Computed values

At the r²SCAN level, a dilute Na dopant in orthorhombic NiGe shows a solution energy of Na on the Ge site of 1.17 eV, an E_sol(Na_Ge) at the solubility limit of 1.44 eV, a Na_Ge defect relaxation volume ΔV_rel of 4.2 Å3 and a binding energy E_bind of the Na–vacancy pair (Na on the Ge sublattice) of 0.76 eV.